Compound	Symmetry	Method	Result
monoclinic Ho₂Te₄O₁₁	C2/c	DFT (r2SCAN)	density 6.91 g/cm³; energy above competing phases -13 meV/atom
orthorhombic Al₄Au₅Ir₉Mn₈	Cmmm	DFT (r2SCAN)	calculated band gap 0.00 eV